Simulation summary

1. amorphous ternary oxide containing gallium and zinc in a mole ratio of 5 to 1, O atom (bonded to 2 Ga and 1 Zn; 2.77 Å from the defect) at interstitial H (charge -1; as H on metal; nearest metals Zn at 1.7 Å, Ga at 1.7 Å, Zn at 2.5 Å, Ga at 2.9 Å and Ga at 3.1 Å): LAK on r2SCAN geometries (remark: such values missed their lab check; a learned potential made the glass; usually not the lowest form at this charge) nuclear quadrupole coupling constant C_Q of ¹⁷O 4.88 MHz